[DFT-r2SCAN] C dangling bond (backed by three Si) near the interface of nitrided SiO2 on 4H-SiC(11-20), 0.8 Å from interface 1, 4H-SiC side (remark: one site in one model; the same calculation in HSE06 failed its lab check): 0/-1 CTL referenced to the 4H-SiC VBM = 1.22 eV